DFT results

Within PBEsol, the (11-20) surface of FeCoNi in P3m1 (4.9 Å film) is found to have an E_surf of 2.68 J/m2.
In the lab, Al (Fm-3m) shows a mean surface energy of 1.14 J/m² (in ultra high vacuum or helium). Within PW91, the (10-10) hcp aluminum surface (14.8 Å slab) (remark: doubtful: it includes the strain energy of another functional's geometry) is found to have an E_surf of 0.76 J/m2.
Within LDA, the (11-20) facet of manganese bismuth (MnBi) in #194 (4.1 Å slab) is found to have an E_surf of 0.85 J/m2.
Within PBEsol, the (010) surface of Zr2Ti2NbN5 in Immm (4.4 Å film) is found to have an E_surf of 1.50 J/m2.
Within revPBE, the (110) ordered CdS0.5Se0.5 surface in #123 (5.5 Å slab) (remark: doubtful: it includes the strain energy of another functional's geometry) is found to have an E_surf of 0.01 J/m2.
The (110) surface of Ti2AgZn in P4/mmm (6.0 Å film) was studied in PBEsol, where its E_surf equals 1.77 J/m2.
Within PBEsol, the (010) Ge2N2O surface in #36 (11.6 Å slab) is found to have an E_surf of 1.61 J/m2.
the (11-20) CoAgCu surface in #156 (5.3 Å slab) was studied in PBEsol (remark: not the ground state), where its E_surf equals 1.53 J/m2.
Within EAM (force field), the (111) Al3Ni surface in #221 (6.7 Å slab) is found to have an E_surf of 1.27 J/m2.
the (100) D022 niobium trialuminide surface in #139 (5.7 Å slab) was studied in optB88-vdW (remark: doubtful: it includes the strain energy of another functional's geometry), where its E_surf equals 2.07 J/m2.
Within PET-OMat-S (machine-learned potential), the (11-20) ZrMoN2 surface in #187 (8.8 Å slab) is found to have an E_surf of 1.81 J/m2.
Within PET-MAD-S 1.6 (machine-learned potential), the (11-20) CaGa2Sb2 surface in #166 (4.4 Å slab) is found to have an E_surf of 0.61 J/m2.
The (10-10) surface of WN in P63mc (5.1 Å film) was studied in PBEsol (remark: doubtful: it includes the strain energy of another functional's geometry), where its E_surf equals 1.44 J/m2.
Within PBE+rVV10L, the (11-20) BeGeAs2 surface in #160 (5.7 Å slab) (remark: doubtful: it includes the strain energy of another functional's geometry) is found to have an E_surf of 0.88 J/m2.
the (110) B2 nickel monoaluminide surface in #221 (10.1 Å slab) was studied in LDA (remark: doubtful: it includes the strain energy of another functional's geometry), where its E_surf equals 2.01 J/m2.
Within SevenNet-l3i5 (machine-learned potential), the (110) Ni3Sn4 surface in #12 (7.8 Å slab) is found to have an E_surf of 0.84 J/m2.
The (100) surface of HfZrTi2N2 in Cmmm (3.5 Å film) was studied in PET-OMat-S (machine-learned potential), where its E_surf equals 2.04 J/m2.
Within PBE, the (100) TaWMo surface in #42 (6.4 Å slab) (remark: doubtful: it includes the strain energy of another functional's geometry) is found to have an E_surf of 3.56 J/m2.
Within CHGNet 0.3.0+D3(BJ) (machine-learned potential), the (0001) β-germanium(IV) nitride surface (4.6 Å slab) is found to have an E_surf of 1.66 J/m2.
Within SevenNet-0 (machine-learned potential), the (001) facet of titanium mononitride (TiN) (8.4 Å slab) is found to have an E_surf of 1.41 J/m2.
Within PBEsol, the (11-20) VMoN2 surface in #187 (5.6 Å slab) is found to have an E_surf of 2.64 J/m2.
the (100) LiAgSe surface in #4 (12.3 Å slab) was studied in PET-OMat-S (machine-learned potential), where its E_surf equals 0.23 J/m2.
Within PET-OMAD-S (machine-learned potential), the (010) CdAs surface in #61 (7.8 Å slab) is found to have an E_surf of 0.52 J/m2.
the (11-20) ordered Mg0.5Zn0.5Te surface in #160 (4.4 Å slab) was studied in PET-OMat-S (machine-learned potential), where its E_surf equals 0.21 J/m2.
Within r2SCAN, the (0001) facet of stannic oxide (SnO2) in #154 (14.6 Å slab) is found to have an E_surf of 0.66 J/m2.
The (001) surface of B33 HfNi in Cmcm (6.1 Å film) was studied in SevenNet-0 (machine-learned potential), where its E_surf equals 1.82 J/m2.
the (001) NaCl-type lithium bromide surface (16.2 Å slab) was studied in PBEsol, where its E_surf equals 0.15 J/m2.
Within SevenNet-l3i5 (machine-learned potential), the (110) facet of aluminum nitride (AlN) in #216 (4.7 Å slab) is found to have an E_surf of 2.31 J/m2.
the (100) GeTiO4 surface in #113 (9.1 Å slab) was studied in LDA (remark: doubtful: it includes the strain energy of another functional's geometry), where its E_surf equals 1.16 J/m2.
the (110) Fe2CoNi surface in #47 (4.0 Å slab) was studied in PBEsol, where its E_surf equals 2.43 J/m2.
Within PBE, the (11-20) surface of RuRh in R-3m (4.0 Å film) is found to have an E_surf of 2.71 J/m2.
Within SevenNet-0 (machine-learned potential), the (001) surface of monoclinic LaTaO4 in P21/c (7.6 Å film) is found to have an E_surf of 0.77 J/m2.